Computed values

Compound & System & Functional & Remark & Result \\
\hline
WO2Cl2(g) + 3 HCOOH(g) → W(s) + 3 CO2(g) + 2 HCl(g) + 2 H2O(g) & - & CCSD(T) with measured sublimation enthalpies & - & reaction enthalpy at 298 K 0.03 eV \\
amorphous indium gallium oxide with an atomic In:Ga ratio of 3:1 & In atom (bonded to 5 O at 2.06 to 2.27 Å), quenched structure 8, no defects & HSE06 on r²SCAN geometries & such values missed their lab check, which had only other elements; a learned potential made the glass & quadrupole coupling C_Q of ¹¹⁵In 406 MHz \\